Computed values

| Crystal | Space group | Case | Functional | Largest shift of a host atom [Å] |
|---|---|---|---|---|
| FrCu3S2 | P-3m1 | neutral O interstitial, 36-atom cell | r2SCAN meta-GGA | 0.341 |
| Sr2Pd4As3 | C2 | neutral B interstitial defect (B_{i}), calculated in a cell of 36 atoms | r2SCAN meta-GGA | 0.587 |
| chalcopyrite CuGaSe2 | - | neutral interstitial Ga (Ga_{i}), calculated in a cell of 32 atoms | DFT (PBEsol) | 1.784 |
| CaAu2Zn5 | Immm | neutral N interstitial defect (N_{i}), calculated in a cell of 24 atoms | DFT (PBEsol) | 0.412 |
| Na6OTe2 | P-3m1 | neutral interstitial Te (Te_{i}), calculated in a cell of 27 atoms | r2SCAN meta-GGA | 2.169 |
| SrPtCuAs2 | P4/nmm | neutral interstitial As (As_{i}), calculated in a cell of 30 atoms | r2SCAN meta-GGA | 1.113 |
| SrCa2CuF8 | P-1 | neutral H interstitial defect (H_{i}), calculated in a cell of 36 atoms | r2SCAN meta-GGA | 0.474 |
| Ca2Pt4Ga3Al | P-4m2 | neutral Ca interstitial, 30-atom cell | r2SCAN meta-GGA | 1.071 |